Calculated properties

rev-vdW-DF2 run on surface reaction CH3CO_ads → CH2CO_ads + H_ads on single-crystal Ru(10-15) finished: r(C···H) of the scissile bond in the transition structure = 1.52 Å, magnitude of the imaginary vibrational wavenumber at the saddle point, slab kept rigid = 897 1/cm, q_Bader(ads) at the TS = -0.77 e, ZPE correction to Ea,fwd = -0.14 eV
rev-vdW-DF2 run on surface reaction CH2CHCHCH2O_ads → CH2CHCHCHO_ads + H_ads on single-crystal Ir(211) finished: r(C···H) of the scissile bond in the transition structure = 1.48 Å, magnitude of the imaginary vibrational wavenumber at the saddle point, slab kept rigid = 855 1/cm, q_Bader(ads) at the TS = -0.43 e, ZPE correction to Ea,fwd = -0.17 eV
rev-vdW-DF2 run on the reaction CH3CH(CH3)OH* → CH3CH(CH2)OH* + H* on Rh(111) finished: r(C···H) of the scissile bond in the transition structure = 1.49 Å, magnitude of the imaginary vibrational wavenumber at the saddle point, slab kept rigid = 909 1/cm, q_Bader(ads) at the TS = 0.02 e, ZPE correction to Ea,fwd = -0.14 eV
rev-vdW-DF2 run on the reaction CH2CCH2* + O* → CH2CCH* + OH* on Mo(111) finished: r(C···H) of the scissile bond in the transition structure = 1.52 Å, length of the forming H-O bond in the transition state = 1.16 Å, magnitude of the imaginary vibrational wavenumber at the saddle point, slab kept rigid = 1032 1/cm, q_Bader(ads) at the TS = -1.85 e, ZPE correction to Ea,fwd = -0.14 eV